Computed values

With rev-vdW-DF2, we obtain for the reaction MoH2Cp2* → MoHCp2* + H* on Mo(110) precovered with 1.1 (Cp) per nm² (periodic surface cell of 1.75 square nanometres) a transition-state Mo–H bond length for the bond being broken of 2.40 Å, a rigid-slab imaginary frequency at the first-order saddle point, given as a positive number of 380 cm⁻¹, a q_Bader(ads) at the TS of -1.73 e and a ΔZPE‡ (forward) of -0.06 eV.